{"compound": "GaInO3", "space_group": "No. 8", "method": "DFT-PBEsol", "conduction-band effective mass [m0]": 0.18}
{"compound": "AlGa2InO6", "space_group": "No. 8", "method": "r2SCAN+D4", "conduction-band effective mass [m0]": 0.29}
{"compound": "bismuth telluroiodide", "space_group": "No. 186", "system": "free-standing 2D crystal, 4 layers", "method": "r2SCAN+D4", "conduction-band effective mass [m0]": 0.31}
{"compound": "beta-quartz germania", "space_group": "No. 180", "method": "r2SCAN+D3(BJ)", "conduction-band effective mass [m0]": 0.39}